Simulation summary

1. (10-10)-oriented intermetallic YRhIn surface (P-62m, no. 189), 12.8 Å film: LDA (remark: doubtful: it includes the strain energy of another functional's geometry) surface energy γ 1.57 J m⁻²
2. (1 0 0)-oriented intermetallic PdPb2 surface (I4/mcm, no. 140), 17.2 Å film: GGA-PBEsol surface energy γ 0.67 J m⁻²
3. (0 0 1)-oriented scheelite-type SrZnF4 surface, 8.7 Å film: HSE06 surface energy γ 0.43 J m⁻²
4. Cu6Al (R-3m), (11-20) surface, 6.5 Å film: r²SCAN surface energy γ 1.55 J m⁻²
5. scandium indium gallium nitride ScInGa2N4 (C2/m, no. 12), (0 1 0) facet, 6.3 Å film: r²SCAN surface energy γ 1.79 J m⁻²
6. scandium indium oxide Sc6In2O (Fm-3m, no. 225), (1 1 1) facet, 5.1 Å film: GGA-PBEsol surface energy γ 1.38 J m⁻²
7. Ba2SrPd (Immm), (010) surface, 12.1 Å film: r²SCAN surface energy γ 0.38 J m⁻²
8. (0 0 1)-oriented Cd2CuP2O8 surface (P-1, no. 2), 6.5 Å film: SevenNet-l3i5 (machine-learned potential) surface energy γ 0.30 J m⁻²
9. Co2Ag2Cu (R3m), (11-20) surface, 6.6 Å film: GGA-PBEsol surface energy γ 1.44 J m⁻²
10. (10-10)-oriented intermetallic Ti3TaNb2Ru6 surface (P-3m1, no. 164), 7.6 Å film: HSE06 (remark: doubtful: it includes the strain energy of another functional's geometry) surface energy γ 2.63 J m⁻²
11. (1 0 1)-oriented intermetallic CuInSn surface (P42/mmc, no. 131), 7.3 Å film: r²SCAN surface energy γ 0.64 J m⁻²
12. Ti4IrRh (P4/mmm), (101) surface, 5.8 Å film: r²SCAN surface energy γ 2.51 J m⁻²
13. (1 1 0)-oriented intermetallic TiNi4 surface (I4/m, no. 87), 15.9 Å film: MACE-MPA-0 (machine-learned potential) surface energy γ 2.41 J m⁻²
14. (11-20)-oriented intermetallic Ag4Al3 surface (R-3m, no. 166), 7.2 Å film: r2SCAN+rVV10 (remark: doubtful: it includes the strain energy of another functional's geometry) surface energy γ 1.24 J m⁻²
15. (0 0 1)-oriented Rb2ZrCl2I4 surface (C2/m, no. 12), 6.4 Å film: GGA-PBEsol surface energy γ 0.03 J m⁻²
16. CaPb2Te3 (P-3m1), (10-10) surface, 11.8 Å film: SOGGA surface energy γ 0.55 J m⁻²
17. Sr6Pt2Au (P-31m), (11-20) surface, 7.4 Å film: GGA-PBEsol surface energy γ 0.62 J m⁻²
18. V4MnAl (P4/mmm), (110) surface, 4.2 Å film: PET-OMat-S (machine-learned potential) surface energy γ 2.25 J m⁻²
19. (1 1 0)-oriented intermetallic Pt2Ni3Al5 surface (P2/m, no. 10), 5.4 Å film: PET-OMAD-S (machine-learned potential) surface energy γ 1.87 J m⁻²
20. (1 1 0)-oriented intermetallic Ta4Rh surface (I4/m, no. 87), 5.0 Å film: HSE06 (remark: doubtful: it includes the strain energy of another functional's geometry) surface energy γ 3.58 J m⁻²
21. (11-20)-oriented In2Ga3PSb4 surface (R3m, no. 160), 8.7 Å film: HSE12s+SOC (remark: doubtful: it includes the strain energy of another functional's geometry) surface energy γ 0.38 J m⁻²
22. palladium nickel fluoride PdNiF6 (R-3, no. 148), (11-20) facet, 12.3 Å film: SevenNet-l3i5 (machine-learned potential) surface energy γ 0.62 J m⁻²
23. (1 1 0)-oriented intermetallic Pt5Ag surface (P4/mmm, no. 123), 5.9 Å film: PET-MAD-S 1.6 (machine-learned potential) surface energy γ 1.80 J m⁻²
24. titanium aluminum antimonide Ti5AlSb2 (I4/mcm, no. 140), (1 0 1) facet, 4.6 Å film: r²SCAN surface energy γ 1.58 J m⁻²
25. (1 0 1)-oriented intermetallic Fe3Co2Pd surface (P4/mmm, no. 123), 10.4 Å film: HSE06 (remark: doubtful: it includes the strain energy of another functional's geometry) surface energy γ 2.20 J m⁻²
26. (1 1 0)-oriented intermetallic IrRhNi2Al4 surface (P4/mmm, no. 123), 4.1 Å film: HSE06 (remark: doubtful: it includes the strain energy of another functional's geometry) surface energy γ 1.98 J m⁻²
27. In2Al2PSb3 (Cm), (010) surface, 6.6 Å film: HSEsol (remark: doubtful: it includes the strain energy of another functional's geometry) surface energy γ 0.65 J m⁻²
28. tantalum niobium manganese boride TaNbMnB4 (Imm2, no. 44), (0 1 0) facet, 8.0 Å film: HSE06 (remark: doubtful: it includes the strain energy of another functional's geometry) surface energy γ 3.71 J m⁻²
29. (1 0 0)-oriented intermetallic PtIn5 surface (P21/m, no. 11), 4.2 Å film: HSE06 (remark: doubtful: it includes the strain energy of another functional's geometry) surface energy γ 0.65 J m⁻²
30. (1 1 1)-oriented intermetallic WIr3 surface (Pm-3m, no. 221), 8.9 Å film: WC (remark: doubtful: it includes the strain energy of another functional's geometry) surface energy γ 2.63 J m⁻²
31. tantalum cobalt nickel silicide TaCoNiSi3 (R3m, no. 160), (11-20) facet, 3.9 Å film: SOGGA (remark: doubtful: it includes the strain energy of another functional's geometry) surface energy γ 2.26 J m⁻²
32. (11-20)-oriented layered LiRhO2 surface (R-3m, no. 166), 6.1 Å film: vdW-DF2 (remark: doubtful: it includes the strain energy of another functional's geometry) surface energy γ 1.90 J m⁻²